Calculated properties

GdTeAt (Pmmn) by r2SCAN+rVV10 => nearest-neighbour Gd–Te distance 3.08 Å, nearest-neighbour Gd–At distance 3.15 Å